Simulation summary

Compound & Case & Functional & Remark & Result \\
\hline
amorphous-phase InGaZnO$_4$ & In atom (with a share of the trapped electrons; neighbours O at 2.09, 2.13, 2.18 and 2.42 Å; nearest metal Zn at 2.67 Å; 1.81 Å from the defect) at an O vacancy (charge 0; the missing O was bonded to 2 In, 1 Ga and 1 Zn; nearest metals In at 1.8 Å, Zn at 1.9 Å, Ga at 2.2 Å, In at 2.7 Å and Zn at 3.2 Å) & LAK on r2SCAN geometries & such values missed their lab check, which had only other elements; a learned potential made the glass & quadrupole coupling C_Q of ¹¹⁵In -267 MHz; field-gradient asymmetry η 0.28 \\
cleavage of iodine from surface-bound SiBrI, with SiBr and I both staying adsorbed, on NbSi$_2$(10$\bar{1}$2) terminated by silicon & - & r2SCAN+rVV10//rev-vdW-DF2 & the same calculation in rev-vdW-DF2 missed its lab check; the saddle has no imaginary mode on a rigid slab; the surface itself rearranges; the top lies below the separated reactants or products & activation barrier from the adsorbed reactant -0.16 eV \\